Computed values

An O atom (bonded to 2 In, 1 Ga and 1 Zn; 3.85 Å from the defect) at interstitial H (charge -1; as H on metal; nearest metals In at 1.9 Å, In at 1.9 Å, Zn at 3.5 Å, Zn at 3.5 Å and In at 3.6 Å) in amorphous In-Ga-Zn oxide (In:Ga:Zn = 4:2:3) was studied in HSE06 on r2SCAN geometries (remark: such values missed their lab check; a learned potential made the glass; usually not the lowest form at this charge; includes a lasting rearrangement of the glass), where its ¹⁷O quadrupole coupling C_Q (eQV_zz/h) equals 1.91 MHz.